4H-SiC, complex of chlorine substituting for carbon and phosphorus substituting for silicon; HSE06 (remark: Cl_C–P_Si(+4) may not be converged); pair binding energy for Cl_C^3+ + P_Si^+ ⇌ (Cl_C-P_Si)^4+ (positive = bound): -2.02 eV
c-BN, complex of beryllium substituting for boron and a nitrogen monovacancy; HSE06 (remark: v_N can rearrange into a lower defect); pair binding energy for E_F at the VBM (positive = bound): 2.52 eV; pair binding energy for E_F at midgap (positive = bound): 1.43 eV; pair binding energy for neutral defects (positive = bound): 6.09 eV